Simulation summary

amorphous HfO2 on amorphous SiO2, mean line of the regular O atoms inside the amorphous SiO2 in a stack
functional: PBEsol on HSE06 geometries
remark: one small model of the interface
standard deviation over atoms of the initial-state O 1s shift: 0.18 eV

amorphous In-Ga-Zn oxide (In:Ga:Zn = 2:2:1), 98 O atoms, defect-free, quenched sample 2
functional: r²SCAN
remark: not checked against measurements; a learned potential made the glass
standard deviation over atoms of the initial-state O 1s shift: 0.36 eV
lowest initial-state O 1s binding-energy shift (relative to their mean): -1.02 eV
highest initial-state O 1s binding-energy shift (relative to their mean): 0.96 eV

HfO2/SiO2 doped with Al on (001)-oriented Si, mean line of the regular O atoms inside the amorphous SiO2 on the channel's upper face in a stack
functional: PBEsol on HSE06 geometries
remark: one small model of the interface
standard deviation over atoms of the initial-state O 1s shift: 0.19 eV

amorphous InGaZnO4 generated with a cooling rate of 3 K/ps, 96 O atoms, non-defective cell, melt-quench realization 7
functional: r²SCAN
remark: not checked against measurements; a learned potential made the glass
standard deviation over atoms of the initial-state O 1s shift: 0.35 eV
lowest initial-state O 1s binding-energy shift (relative to their mean): -1.10 eV
highest initial-state O 1s binding-energy shift (relative to their mean): 0.86 eV

a-HfO2/ML-WS2, mean line of the regular O atoms inside the amorphous HfO2 in a stack
functional: PBEsol on HSE06+D3(BJ) geometries
remark: one small model of the interface
standard deviation over atoms of the initial-state O 1s shift: 0.26 eV

glassy In2O3, 108 O atoms, non-defective cell, melt-quench realization 2
functional: r²SCAN
remark: not checked against measurements; a learned potential made the glass
standard deviation over atoms of the initial-state O 1s shift: 0.33 eV
lowest initial-state O 1s binding-energy shift (relative to their mean): -0.71 eV
highest initial-state O 1s binding-energy shift (relative to their mean): 0.89 eV

gallium zinc oxide (amorphous, 1 Ga per 2 Zn), 84 O atoms, non-defective cell, melt-quench realization 1
functional: r²SCAN
remark: not checked against measurements; a learned potential made the glass
standard deviation over atoms of the initial-state O 1s shift: 0.40 eV
lowest initial-state O 1s binding-energy shift (relative to their mean): -0.92 eV
highest initial-state O 1s binding-energy shift (relative to their mean): 1.04 eV

orthorhombic HfO2(100) on amorphous Al2O3, mean line of the regular O atoms inside the amorphous Al2O3 in a stack
functional: PBEsol on HSE06 geometries
remark: one small model of the interface
standard deviation over atoms of the initial-state O 1s shift: 0.40 eV

orthorhombic Hf0.5Zr0.5O2(100)/amorphous Al2O3 stack, mean line of the regular O atoms inside the orthorhombic Hf0.5Zr0.5O2 in a stack
functional: PBEsol on HSE06 geometries
remark: one small model of the interface; the alloy is an ordered stand-in
standard deviation over atoms of the initial-state O 1s shift: 0.18 eV

a-HfO2/a-In2O3 stack, mean line of the regular O atoms inside the amorphous In2O3 in a stack
functional: PBEsol on HSE06 geometries
remark: one small model of the interface
standard deviation over atoms of the initial-state O 1s shift: 0.33 eV

amorphous HfO2 between W(110) electrodes with 6.2 more O per nm², mean line of the regular O atoms 3 to 5.5 Å from the metal in the amorphous HfO2 in a stack
functional: PBEsol on r2SCAN geometries
remark: one small model of the interface; the stack has a lower, rebuilt form
standard deviation over atoms of the initial-state O 1s shift: 0.21 eV

HfO2/SiO2/strained-Si0.75Ge0.25(001) stack (Si in-plane lattice parameter), mean line of the regular O atoms inside the amorphous SiO2 on the channel's lower face in a stack
functional: PBEsol on HSE06 geometries
remark: one small model of the interface; the alloy is an ordered stand-in
standard deviation over atoms of the initial-state O 1s shift: 0.33 eV

pair of W(110) electrodes separated by amorphous Al2O3, mean line of the regular O atoms 3 to 5.5 Å from the metal in the amorphous Al2O3 in a stack
functional: PBEsol on r2SCAN geometries
remark: one small model of the interface; the stack has a lower, rebuilt form
standard deviation over atoms of the initial-state O 1s shift: 0.39 eV

monoclinic HfO2(010) between Pt(111) electrodes, mean line of the regular O atoms 3 to 5.5 Å from the metal in the monoclinic HfO2(010) in a stack
functional: PBEsol on r2SCAN geometries
remark: one small model of the interface
standard deviation over atoms of the initial-state O 1s shift: 0.23 eV

indium gallium oxide (amorphous, 3 In per 1 Ga), 108 O atoms, non-defective cell, melt-quench realization 4
functional: r²SCAN
remark: not checked against measurements; a learned potential made the glass
standard deviation over atoms of the initial-state O 1s shift: 0.33 eV
lowest initial-state O 1s binding-energy shift (relative to their mean): -0.73 eV
highest initial-state O 1s binding-energy shift (relative to their mean): 0.73 eV

SiO2-covered Si3N4 (model 2), mean line of the regular O atoms inside the amorphous SiO2 in a stack
functional: PBEsol on HSE06 geometries
remark: one small model of the interface
standard deviation over atoms of the initial-state O 1s shift: 0.17 eV

amorphous oxide with a metal composition of In:Ga:Zn = 1:1:2, 90 O atoms, non-defective cell, melt-quench realization 4
functional: r²SCAN
remark: not checked against measurements; a learned potential made the glass
standard deviation over atoms of the initial-state O 1s shift: 0.33 eV
lowest initial-state O 1s binding-energy shift (relative to their mean): -0.60 eV
highest initial-state O 1s binding-energy shift (relative to their mean): 0.80 eV

a-ZrO2/a-SiO2 stack, mean line of the regular O atoms inside the amorphous SiO2 in a stack
functional: PBEsol on HSE06 geometries
remark: one small model of the interface
standard deviation over atoms of the initial-state O 1s shift: 0.18 eV

Si(110)–SiO2 interface model 2, mean line of the regular O atoms inside the amorphous SiO2 in a stack
functional: PBEsol on HSE06 geometries
remark: one small model of the interface
standard deviation over atoms of the initial-state O 1s shift: 0.17 eV

SiO2 on the {0001} faces of 4H-SiC, mean line of the regular O atoms inside the amorphous SiO2 in a stack
functional: PBEsol on HSE06 geometries
remark: one small model of the interface
standard deviation over atoms of the initial-state O 1s shift: 0.14 eV

a-Al2O3/a-InGa3Zn2O8 stack, mean line of the regular O atoms inside the amorphous Al2O3 in a stack
functional: PBEsol on HSE06 geometries
remark: one small model of the interface
standard deviation over atoms of the initial-state O 1s shift: 0.45 eV

amorphous oxide with a metal composition of In:Ga:Zn = 3:1:1, 98 O atoms, non-defective cell, melt-quench realization 4
functional: r²SCAN
remark: not checked against measurements; a learned potential made the glass
standard deviation over atoms of the initial-state O 1s shift: 0.33 eV
lowest initial-state O 1s binding-energy shift (relative to their mean): -0.82 eV
highest initial-state O 1s binding-energy shift (relative to their mean): 0.81 eV

Ti3AlC(001)–amorphous HfO2–Ti3AlC(001) junction, mean line of the regular O atoms 3 to 5.5 Å from the metal in the amorphous HfO2 in a stack
functional: PBEsol on r2SCAN geometries
remark: one small model of the interface
standard deviation over atoms of the initial-state O 1s shift: 0.31 eV

amorphous oxide with a metal composition of In:Ga:Zn = 4:1:1, 102 O atoms, non-defective cell, melt-quench realization 3
functional: r²SCAN
remark: not checked against measurements; a learned potential made the glass
standard deviation over atoms of the initial-state O 1s shift: 0.31 eV
lowest initial-state O 1s binding-energy shift (relative to their mean): -0.69 eV
highest initial-state O 1s binding-energy shift (relative to their mean): 0.90 eV

amorphous In-Ga-Zn oxide (In:Ga:Zn = 1:2:1), 99 O atoms, defect-free, quenched sample 2
functional: r²SCAN
remark: not checked against measurements; a learned potential made the glass
standard deviation over atoms of the initial-state O 1s shift: 0.33 eV
lowest initial-state O 1s binding-energy shift (relative to their mean): -0.68 eV
highest initial-state O 1s binding-energy shift (relative to their mean): 0.82 eV

a-Al2O3 on ZnO(11-20), mean line of the regular O atoms inside the amorphous Al2O3 in a stack
functional: PBEsol on HSE06 geometries
remark: one small model of the interface
standard deviation over atoms of the initial-state O 1s shift: 0.44 eV

orthorhombic Hf0.5Zr0.5O2(100)/amorphous SiO2 stack, mean line of the regular O atoms inside the amorphous SiO2 in a stack
functional: PBEsol on HSE06 geometries
remark: one small model of the interface; the alloy is an ordered stand-in
standard deviation over atoms of the initial-state O 1s shift: 0.16 eV